With MS2, we obtain for Cs2PdPt2Se4 in Fmmm, orthorhombic (remark: doubtful: it includes the strain energy of another functional's geometry) an energy of mixing from Cs2Pt3Se4 and Cs2Pd3Se4 in the Fmmm structure of -3.615 meV/atom.